{"formula": "Y2Ga2Se", "sg": "R-3m", "xc": "DFT-PBEsol", "lowest zone-center optical phonon frequency (negative if imaginary) [1/cm]": 118.3}
{"formula": "SrMg2InGe", "sg": "I4mm", "case": "neutral Sr vacancy, 25-atom cell", "xc": "DFT-r2SCAN", "DOS within ~0.4 eV of EF [states/eV per atom]": 0.254}
{"formula": "TiTa2Nb2C4", "sg": "Cm", "xc": "LAK", "remark": "doubtful: it includes the strain energy of another functional's geometry", "ΔE_mix vs. I4/m TiNb4C4 and I4/m TiTa4C4 [meV per atom]": -0.624}
{"formula": "Ge5Mo3Si3V", "sg": "Pm, no. 6", "case": "neutral vanadium antisite on the molybdenum site (site 1 of 3), calculated in a cell of 24 atoms", "xc": "DFT-r2SCAN", "average outward movement of the atoms coordinating the defect site [angstrom]": -0.024, "largest displacement of a host atom [angstrom]": 0.041}
{"formula": "Li2CaAg2As2", "sg": "R-3m", "case": "(10-11) surface, 11.2 Å film", "xc": "DFT-r2SCAN", "computed Eg [eV]": 0.4}
{"formula": "GaAl2P2Sb", "sg": "I-4m2", "case": "(100) surface, 8.0 Å film", "xc": "DFT-HSE06", "computed Eg [eV]": 1.3}
{"formula": "AcBiCd2O6", "sg": "R3, no. 146", "case": "nitrogen on the oxygen site (site 1 of 2), site fraction 1/18", "xc": "MS0", "net spin magnetisation per cell [Bohr magnetons]": 1, "maximum local spin moment [Bohr magnetons]": 0.558}
{"formula": "AsSe3Ti3", "sg": "P6_3/m, no. 176", "case": "(11-20) facet, film thickness 9.8 Å", "xc": "DFT-HSE06", "DOS within ~0.2 eV of EF [states/eV per atom]": 0.310}